interstitial oxygen in an a-HfO2 stack contacted on both sides by TiN(001) electrodes, 1.9 Å from the terminating plane of the electrode at interface 2, density per area 8.6×10¹³ cm⁻²; hybrid DFT (HSE06) (remark: one site in one model; the defect moves or rebonds away from this site; includes a wider rearrangement of the stack; only its sign was checked against measurements); change in electron barrier height, ΔΦ_B,n (positive = higher EWF): 0.54 eV
O vacancy in a TiN(111)/orthorhombic Hf0.5Zr0.5O2/TiN(111) stack with 5.6 extra O atoms per nm², interface 2, 1.3 Å from the electrode's outermost plane, site bonded to 3 Ti and 1 Zr, 6.3×10¹³ /cm²; LAK (remark: one site in one model; the oxide holds a little charge at the Fermi level; only its sign was checked against measurements); change in electron barrier height, ΔΦ_B,n (positive = higher EWF): 0.02 eV
Cl on O's site in a stack of amorphous Al2O3 between Mo(110) electrodes with 6.2 more O per nm², 1.5 Å from the electrode's outer plane at interface 1, at a site bonded to 1 Al + 3 Mo, 8.9×10¹³ per cm²; DFT-PBEsol (remark: one site in one model; includes a wider rearrangement of the stack; only its sign was checked against measurements); change in electron barrier height, ΔΦ_B,n (positive = higher EWF): -0.10 eV
C vacancy in a stack of monoclinic HfO2(001) between TaC(001) electrodes, in the electrode, 4.4 Å from interface 1, coordinated by 6 Ta, 7.5×10¹³ cm⁻²; LAK (remark: one site in one model; only its sign was checked against measurements); change in electron barrier height, ΔΦ_B,n (positive = higher EWF): -0.01 eV
N_i in a supercell of m-HfO2(001) between Ti3AlC(001) electrode slabs, interface 1, outermost electrode plane, sheet density 7.5×10¹³ cm⁻²; hybrid DFT (HSE06) (remark: one site in one model; run without spin; only its sign was checked against measurements); change in electron barrier height, ΔΦ_B,n (positive = higher EWF): -0.04 eV
C-substituted O site in an a-SiO2 stack with Mo(110) electrodes on both sides and 1.8 more O per square nanometre, interface 1, 1.4 Å from the electrode's outermost plane, site bonded to 2 Mo and 1 Si, 8.9×10¹³ /cm²; DFT (r2SCAN) (remark: one site in one model; includes a wider rearrangement of the stack; only its sign was checked against measurements); change in electron barrier height, ΔΦ_B,n (positive = higher EWF): 0.09 eV
H_i in a supercell of m-ZrO2(010) between TiN(001) electrode slabs with an added 5.5 O per nm², 2.0 Å from the terminating plane of the electrode at interface 1, density per area 9.2×10¹³ cm⁻²; hybrid DFT (HSE06) (remark: one site in one model; only its sign was checked against measurements); change in electron barrier height, ΔΦ_B,n (positive = higher EWF): -0.11 eV
La on Si's site in a stack of amorphous SiO2 between TiN(001) electrodes with 1.7 more O per nm², 2.9 Å from the electrode's outer plane at interface 1, at a site bonded to 1 N + 3 O, 8.6×10¹³ per cm²; DFT (r2SCAN) (remark: one site in one model; the defect moves or rebonds away from this site; another form of the defect shifts it differently; only its sign was checked against measurements); change in electron barrier height, ΔΦ_B,n (positive = higher EWF): -0.33 eV